{"compound": "uncovered (0001) face of cobalt", "system": "surface Co atom (bonded to H and 9 Co, and to O of the adsorbate; 0.1 Å above the adsorbate-free surface's top heavy atom) beside the adsorbed product of the step OH* → O* + H* (earlier: OH is adsorbed alone), 1.19 nm⁻² coverage", "method": "PBEsol ΔSCF on r²SCAN+rVV10 geometries", "remark": "the product may have lower forms; about the mean of a spin-split line", "ΔEB(Co 2p3/2) relative to the substrate line [eV]": -0.05}
{"compound": "gas-phase dissociative ionization e⁻ + AsMe2(NiPr2) → AsMe(NiPr2)⁺ + CH3 + 2 e⁻", "method": "B2GP-PLYP-D3(BJ)//ωB97X-D3(BJ)", "remark": "not checked against measurements", "thermodynamic threshold energy at 0 K [eV]": 8.51}